(0001) face of beta-Si₃N₄ bearing 6.0 NH₂ and 6.0 NH species per square nanometre, N atom (in C8H21N3Ta; bonded to 2 C and Ta) of the adsorbed product of the step N-Ta(NtBu)(NEt2)2* + NH3 → N-Ta(NtBu)(NH2)(NEt2)* + HNEt2 (earlier: Ta(NtBu)(NEt2)3 binds at N-H and loses NEt2 as HNEt2), coverage 0.67 per nm² / HSE06 ΔSCF on r²SCAN+rVV10 geometries (remark: its lab check passed, but had no case like this; the product may have lower forms) / N 1s binding energy (referenced to the vacuum level of the adsorbate-free surface, calibrated to one measured line): 402.21 eV / binding energy offset of the nitrogen 1s photoemission peak from the substrate's own peak: 1.77 eV
amorphous HfO₂ with 6.7 OH groups/nm², N atom (in C6H19AlN3; bonded to 2 C and Al) of reacted Al(NMe2)3 (turned into C6H19AlN3 (with H from the slab, on Hf and O)), coverage 0.84 per nm² / PBEsol ΔSCF on r²SCAN+rVV10 geometries (remark: its lab check passed, but had no case like this; one small patch, and a learned potential made the glass; other products may be lower) / N 1s binding energy (referenced to the vacuum level of the adsorbate-free surface, calibrated to one measured line): 403.30 eV
α-cristobalite SiO₂(101) surface with 4.9 single silanol groups per nm², N atom (in C2CoNO3; bonded to O and Co) of the adsorbed product of the step Co(CO)3(NO) → Co(CO)2(NO)* + CO, coverage 0.61 per nm² / r²SCAN ΔSCF on r²SCAN+rVV10 geometries (remark: its lab check passed, but had no case like this; the product may have lower forms) / N 1s binding energy (referenced to the vacuum level of the adsorbate-free surface, calibrated to one measured line): 407.14 eV